Al2AsGaP2 [I4mm, No. 107] by r2SCAN => atomic volume 17.0 Å3/atom
LiLuNiSi [F-43m] by PBEsol (remark: without LO-TO splitting) => top zone-centre optical mode 425 cm-1
MnFe3Ge4 [R3] by PBEsol => density of states within about 0.2 eV of the Fermi energy 0.799 states/eV per atom, degree of spin polarisation around EF -60.88 %, maximum spin magnetic moment on a single atom 1.951 Bohr magnetons
GeO3Sn [P2_1/m, No. 11] by rev-vdW-DF2 (remark: doubtful: it relaxed to a cell whose proportions differ from the given one's by over 8%) => atomic volume 13.7 Å3/atom